First-principles data

With transition-state theory on optB88-vdW//r2SCAN+rVV10, we obtain for the reaction MoCl5 → MoCl4* + Cl* at a full inhibitor layer of benzenethiol (bound by PhSH → C6H5* + S* + ½ H2; 2.0 per nm²), less one molecule per cell, on clean tungsten (110) surface (surface cell area 1.48 nm², p = 10 Pa) (remark: not checked against measurements; from a constrained structure, not a true saddle; with estimated vibrations) a log10 of the site-normalised net rate (s⁻¹) at 250 °C, parallel reactions not considered of 4.1, a log10 of the site-normalised net rate (s⁻¹) at 400 °C, parallel reactions not considered of 4.1 and a log10 of the site-normalised net rate (s⁻¹) at 550 °C, parallel reactions not considered of 4.0. With r2SCAN, we obtain for a Si<sub>C</sub>-H<sub>i</sub> pair in C [Fd-3m] (charge -1, C3v symmetry, atom: the defect's H, with 1 Si and 3 C as neighbours) a single-atom spring constant k<sub>max</sub> along the stiffest direction with all other atoms clamped of 27.5 eV/Å², a second-largest eigenvalue of the single-atom Hessian (all other atoms frozen) of 12.9 eV/Å², an on-site IFC (softest axis, other atoms fixed) of 12.7 eV/Å² and a H − D isotopic difference in harmonic zero-point vibrational energy (ZPVE) of 116 meV. With HSE06-D3(BJ)//r2SCAN+rVV10, we obtain for the etch step PF3(g) → F (on 1 Hf) + PF2 (on 1 O) (PF3 breaking its P-F bond) on amorphous HfO<sub>2</sub> with an unpassivated surface (A = 1.19 nm² per surface cell) (remark: not checked against measurements; a lower path may exist; one patch of a glass that a learned potential made) an activation energy from the adsorbed state of 0.17 eV, a saddle-point energy relative to the separated reactants of -0.64 eV and a transition-state energy relative to the final state, E<sub>TS</sub> − E<sub>FS</sub> of 1.47 eV. With LAK on r2SCAN geometries, we obtain for a Zn atom (bonded to 4 O; to 5 O without the defect; 2.38 Å from the defect) at interstitial H (charge -1; as a hydroxyl; nearest metals In at 2.3 Å, Zn at 2.4 Å, In at 2.6 Å, In at 2.7 Å and In at 3.4 Å) in amorphous In-Ga-Zn oxide (In:Ga:Zn = 4:1:1) (remark: such values missed their lab check; a learned potential made the glass; it may ionize in a larger cell; metals trap two of the electrons, and in HSE06 such forms are almost never as stable as charge +1; includes a lasting rearrangement of the glass) a nuclear quadrupole coupling constant C_Q of ⁶⁷Zn of 29.7 MHz.